At the hybrid DFT (HSE06) level, a neutral Ba vacancy ($\mathrm{V_{Ba}}$) in Ba$_{2}$PbB$_{6}$O$_{12}$ (space group R$\bar{3}$) (supercell of 42 atoms) shows a computed widest gap in the density of states around E$_{F}$ of 3.449 eV and a computed HOMO-LUMO gap of 3.449 eV.
At the DFT-PBEsol level, a W substitutional on vanadium ($\mathrm{W_{V}}$) (next to 4 Al and 8 V) in V$_{5}$Al$_{3}$ (space group C2/m) (1 out of 20) shows a density of states within about 0.4 eV of the Fermi energy of 0.872 states/eV per atom.
At the TM level, In$_{4}$Bi$_{3}$SbO$_{8}$ (space group R$\bar{3}$m) (remark: doubtful) shows a density of states within about 0.4 eV of the Fermi energy of 0.184 states/eV per atom.
According to hybrid DFT (HSE06), AgCu$_{2}$ (space group Cm) has a density of states within about 0.4 eV of the Fermi energy of 0.234 states/eV per atom.
According to vdW-DF3-opt2, the (001) Ge$_{2}$Si surface (space group P2/m) (H-capped slab of thickness 9.7 Å) has an ionization potential of 4.77 eV.
At the TM level, Pb substituting for Ti in TiAu4 (space group C2/m) (1 in 6) (remark: doubtful: it includes the strain energy of another functional's geometry) shows a substitution energy of 1.96 eV.
At the hybrid DFT (HSE06) level, B substituting for Zn in PbZn3S4 (space group P-43m) (1 in 12) shows a computed widest gap in the density of states around E$_{F}$ of 1.362 eV and a computed HOMO-LUMO gap of 0.000 eV.
According to hybrid DFT (HSE06), the (001) FeCr$_{2}$S$_{4}$ surface (space group C2/m) (5.1 Å thick film) has a computed energy gap of 0.00 eV.
At the DFT-PBEsol level, Mg$_{6}$Se$_{2}$STe$_{3}$ (space group P31m) (remark: doubtful) shows a harmonic average of the effective mass of holes over crystal directions of 0.467 m₀.
At the DFT (r2SCAN) level, FeRh$_{4}$Si$_{2}$ (space group R$\bar{3}$m) (remark: doubtful: it includes the strain energy of another functional's geometry) shows a heat of formation of -0.67 eV/atom.
According to DFT (r2SCAN), a neutral Pt vacancy ($\mathrm{V_{Pt}}$) (site 1 of 3) in TiPt$_{3}$Si$_{6}$ (space group P3m1) (30-atom supercell, elemental reference states) has an E$_{form}$ of 2.39 eV.
According to optB88-vdW, a Sb dopant on a Se site in NbAgCs2Se4 (space group No. 15) (1-in-16 replacement) has a computed HOMO-LUMO gap of 0.362 eV.
At the DFT (r2SCAN) level, Co substituting for Fe (next to 4 Fe and 4 Ge) in Fe3Ge (space group Fm-3m) (1 in 24) shows a cell length a of 5.752 Å, a ⟨d⟩ from the doped site to its 8 NNs of 2.470 Å and a relative variation of the volume per atom of 0.005 %.
According to DFT (r2SCAN), a Sn substitutional on Ga ($\mathrm{Sn_{Ga}}$) (site 2 of 5) in InGa$_{5}$N$_{5}$As (space group Cm) (1 out of 15) has a cell length a of 12.66 Å, a length of lattice vector b of 3.408 Å, a cell parameter along the c axis of 8.079 Å, a ⟨d⟩ from the doped site to its 3 NNs of 2.172 Å and a relative variation of the volume per atom of 2.064 %.
At the TM level, a neutral S-on-Tl antisite defect ($\mathrm{S_{Tl}}$) in Fe$_{2}$TlS$_{2}$ (space group I4/mmm) (25-atom supercell, elemental reference states) (remark: doubtful: it includes the strain energy of another functional's geometry) shows an E$_{form}$ of 0.74 eV.
According to DFT (r2SCAN), the (11$\bar{2}$0) Al$_{2}$BPAs$_{2}$ surface (space group P3m1) (9.4 Å thick film) has a surface energy σ of 0.46 J m⁻².